DFT results

compound; symmetry; method; remark; net spin moment [Bohr magnetons per atom]
rhombohedral Mo17CrN36; R3m; DFT (r2SCAN); -; 0.0
trigonal Mo4W3Nb2; P-3m1; DFT (r2SCAN); -; 0.0
monoclinic UNa2Te2O10; C2/m; r²SCAN+rVV10; -; 0.0
orthorhombic ZnSc6Te2; Pnma; r²SCAN+rVV10; the magnetic order is undecided; 0.0
orthorhombic SnRb2P2; Ibam; DFT (r2SCAN); -; 0.0
orthorhombic TaCaO2N; Pmc21; r²SCAN+rVV10; -; 0.0
tetragonal Th4Ge3Se; I4/mmm; r²SCAN+rVV10; -; 0.0
monoclinic MoNb3O8; Cm; r²SCAN+U+rVV10; -; 0.0
cubic Zn2La4O; Fd-3m; DFT (r2SCAN); -; 0.0
Hf2CuSi4; Cmcm; DFT-PBEsol; -; 0.0
monoclinic Ge2AsTe6; C2/c; r²SCAN+rVV10; -; 0.0
orthorhombic Sn2Sr3O7; Cmcm; DFT (r2SCAN); -; 0.0